formula; case; functional; remark; result
neutral aqueous hydrolysis of SiF3–OSiH3 (a cluster mimicking SiO2) at the Si–O bond; pure water, 2 explicit water molecules added, via the associative pathway; LC-ωPBE-D3(BJ)/SMD//B3LYP-D4; "this method missed its lab check; no saddle was found, so a constrained structure stands in for it"; ΔG_TS1 relative to the sum of the isolated reactants (Si–O bond making, T = 25 °C) 24.7 kJ/mol
H3PO4-assisted hydrolysis of the Si–O bond in Si(OH)3-OGa(OH)2(H2O) (gallium silicate cluster model) in aqueous solution; 1 M etchant, 3 more waters treated explicitly, associative channel; PBE0-D3(BJ)/SMD//B3LYP-D4; "this method missed its lab check; includes the metal's uptake of water; the metal may hold too few waters; forms with a further bridge, which can be much lower, were left out"; "Gibbs free energy of the first transition state (Si-O bond formation and 2 H transfers) relative to the separated reactants at 25 °C 50.4 kJ/mol; Gibbs energy of the addition intermediate at 25 °C measured from the isolated reactants 28.5 kJ/mol; ΔG of TS2 vs. separated reactants (Si–O cleavage, 25 °C) 38.6 kJ/mol"
oxidative attack of aqueous HO2⁻ on the Si–Ge bond of the SiF3–Ge(SiH3)3 cluster model of SiGe; 3 more waters included explicitly, 1 mol dm⁻³ etchant, oxidation proceeds stepwise; LC-ωPBE-D3(BJ)/SMD//B3LYP-D4; "this method missed its lab check; no saddle was found, so a constrained structure stands in for it"; ΔG_TS1 relative to the sum of the isolated reactants (Si–O bond making, T = 25 °C) 22.7 kJ/mol
the aqueous cleavage of the Si-H bond of Si(SiH3)(OH)2-H (a cluster model of silicon) by water (helped by H3PO4); 3 further explicit waters, etchant at 1 mol/L, associative path; ωB97M-V/C-PCM//B3LYP-D4; "this method missed its lab check; in ωB97M-V/SMD it lies below a neighboring minimum, so is no barrier from that side"; relative Gibbs energy of TS1 (Si-O bond forming and H transfer, 25 °C, separated reactants taken as zero) 90.8 kJ/mol
the aqueous oxidation of the Ge-Si bond of Ge(OH)3-SiH3 (a cluster model of SiGe) by H2O2 with HCl; 3 further explicit waters, etchant at 1 mol/L, its parts already together, multistep oxidation; ωB97M-V/C-PCM//B3LYP-D4; "this method missed its lab check; no saddle was found, so a constrained structure stands in for it"; "Gibbs energy of the first transition state relative to the separated reactants (Si-O forms, Ge-Si breaks and H transfer, 25 °C) 27.2 kJ/mol; relative Gibbs energy of TS3 (Si-O scission, 25 °C, separated reactants = 0) -14.7 kJ/mol"
hydrolysis of the Si–O bond of SiH3-OH in aqueous solution; pure water, 3 explicit water molecules added, via the associative pathway; PBE0-D3(BJ)/SMD//B3LYP-D4; "this method missed its lab check; in ωB97M-V/SMD it lies below a neighboring minimum, so is no barrier from that side"; "Gibbs free energy of the first transition state (Si-O bond formation and 2 H transfers) relative to the separated reactants at 25 °C 83.8 kJ/mol; G(TS2) − ΣG(isolated reactants) for Si–O bond breaking with 2 H transfers at 25 °C 83.2 kJ/mol"
aqueous cleavage of the Si-Sb bond of SiH2(OH)-SbH2 (a cluster model of antimony-doped silicon) by F⁻ with NH4⁺; associative mechanism, 3 additional explicit waters, preformed etchant complex at 1 mol/L; PBE0-D3(BJ)/SMD//B3LYP-D4; "this method missed its lab check; the vibrations don't confirm a saddle"; ΔG_TS1 relative to the sum of the isolated reactants (Si–F bond making, T = 25 °C) 41.6 kJ/mol
oxidative attack of aqueous HO2⁻ on the Si–Ge bond of the SiF3–Ge(GeH3)3 cluster model of SiGe; 3 more waters included explicitly, 1 mol dm⁻³ etchant, oxidation proceeds stepwise; r2SCAN-D4/SMD//B3LYP-D4; "this method missed its lab check; no saddle was found, so a constrained structure stands in for it"; ΔG_TS1 relative to the sum of the isolated reactants (Si–O bond making, T = 25 °C) 23.3 kJ/mol
the aqueous cleavage of the Ge-O bond of Ge(OH)3-OH by H2O2 (keeping its O-O bond); 3 further explicit waters, etchant at 1 mol/L, associative path; ωB97M-V/SMD//B3LYP-D4; "this method missed its lab check; in ωB97M-V/SMD it lies below a neighboring minimum, so is no barrier from that side"; relative Gibbs energy of TS1 (Ge-O bond forming and H transfer, 25 °C, separated reactants taken as zero) 50.0 kJ/mol
B–O bond cleavage in BF2-OSi(OH)3 (a borosilicate glass cluster model) by H2PO4⁻ in aqueous solution; 1 M etchant, 3 more waters treated explicitly, associative channel; PBE0-D3(BJ)/SMD//B3LYP-D4; "this method missed its lab check; no saddle was found, so a constrained structure stands in for it"; "ΔG_TS1 relative to the sum of the isolated reactants (B–O bond making, T = 25 °C) 4.3 kJ/mol; G(TS2) − ΣG(isolated reactants) for B–O bond breaking with 2 H transfers at 25 °C 10.0 kJ/mol"
Si-O bond breaking by OH⁻(aq) in SiO2 modeled as a SiF3-OSiH3 cluster; 1 extra explicit H2O, 1 M etchant, associative mechanism; PBE0-D3(BJ)/SMD//B3LYP-D4; "this method missed its lab check; no saddle was found, so a constrained structure stands in for it; with so few waters the separated reactants lie too high, so the etchant seems too reactive"; relative Gibbs energy of TS1 (Si-O bond forming and H transfer, 25 °C, separated reactants taken as zero) 30.8 kJ/mol
cleavage of the Ti–O bond by HCl in water for the Ti(OH)F2-OTi(OH)3 cluster model of TiO2; 3 extra explicit H2O, [preassociated etchant] = 1 M, via initial coordination of the entering group to the metal; ωB97M-V/C-PCM//B3LYP-D4; "this method missed its lab check; the vibrations don't confirm a saddle; includes the metal's uptake of water; the metal may hold too few waters; forms with a further bridge, which can be much lower, were left out"; ΔG_TS1 relative to the sum of the isolated reactants (Ti–Cl bond making, T = 25 °C) -10.2 kJ/mol
cleavage of the Ge-O bond in GeF3-OSi(OH)3 (a model cluster for Ge silicate) by aqueous HCl; associative mechanism, 3 additional explicit waters, preformed etchant complex at 1 mol/L; PBE0-D3(BJ)/SMD//B3LYP-D4; "this method missed its lab check; no saddle was found, so a constrained structure stands in for it"; ΔG_TS1 relative to the sum of the isolated reactants (Ge–Cl bond making, T = 25 °C) 16.8 kJ/mol
Al-N bond breaking by HF2⁻(aq) in AlN modeled as an Al(OH)2(H2O)-NHAl(OH)2(H2O) cluster; explicit solvation by 3 further H2O, 1 mol dm⁻³ etchant, mechanism in which the metal first coordinates the new ligand; r2SCAN-D4/SMD//B3LYP-D4; "this method missed its lab check; includes the metal's uptake of water; the metal may hold too few waters; forms with a further bridge, which can be much lower, were left out"; "ΔG_TS1 relative to the sum of the isolated reactants (Al–F bond making, T = 25 °C) 5.3 kJ/mol; Gibbs free energy of the first intermediate (bond intact, new non-water ligand on the metal) relative to the separated reactants at 25 °C -46.4 kJ/mol; Gibbs free energy of TS2 (Al–F bond formation) relative to the separated reactants at 25 °C -29.3 kJ/mol"
aqueous Ge–H oxidation reaction between CH3C(O)OOH and the Ge(GeH3)F2-H cluster model of Ge; 3 more waters included explicitly, 1 mol dm⁻³ etchant, oxidation proceeds stepwise; ωB97M-V/C-PCM//B3LYP-D4; "this method missed its lab check; in ωB97M-V/SMD it lies below a neighboring minimum, so is no barrier from that side"; relative Gibbs energy of TS1 (Ge-O bond forming and H transfer, 25 °C, separated reactants taken as zero) 35.1 kJ/mol
Si–Si bond scission in SiF3-Si(SiH3)2GeH3 (SiGe cluster model) by aqueous F⁻; 1 M etchant, 3 more waters treated explicitly, associative channel; ωB97M-V/SMD//B3LYP-D4; "this method missed its lab check; no saddle was found, so a constrained structure stands in for it"; ΔG_TS1 relative to the sum of the isolated reactants (Si–F bond making, T = 25 °C) 27.0 kJ/mol